Ag2Cd3SiSe6 (Cc) by hybrid DFT (HSE06) -> computed lowest direct bandgap 1.31 eV